Simulation summary

We ran r2SCAN on HSE06 geometries on N on Si's site in zinc-blende SiGe in F-43m (an ordered alloy, charge 0, spin 1/2, about Td symmetry, nucleus: Ge with 1 N at 2.13 Å and 3 Si at 2.44 Å, with the most spin, mean of 4 alike) (remark: the isotropic part lacks core polarization) and found that its isotropic ⁷³Ge hyperfine coupling a is -38.7 MHz and its axial ⁷³Ge hyperfine coupling b (A∥ = a + 2b) is -3.40 MHz.

We ran PBEsol on HSE06 geometries on aluminum incorporated on the germanium sublattice (Al(Ge)) in argutite (germanium(IV) oxide) (charge 0, spin 1/2, about Cs symmetry, nucleus: Ge with 6 O at 1.83 to 1.98 Å, 1.98 Å from the atom with the most spin) (remark: the isotropic part lacks core polarization) and found that its isotropic ⁷³Ge hyperfine coupling a is 6.00 MHz and its axial ⁷³Ge hyperfine coupling b (A∥ = a + 2b) is 0.13 MHz.

We ran HSE06 on a vacancy of Ge next to interstitial O in diamond-cubic Ge in Fd-3m (at the measured lattice, charge -1, spin 1/2, about Cs symmetry, nucleus: Ge with 4 Ge at 2.45 to 2.49 Å, 4.3 Å from the atom with the most spin) (remark: probably depends on the cell's size; sensitive to the k-mesh; the isotropic part lacks core polarization) and found that its isotropic ⁷³Ge hyperfine coupling a is -17.9 MHz and its axial ⁷³Ge hyperfine coupling b (A∥ = a + 2b) is -1.68 MHz.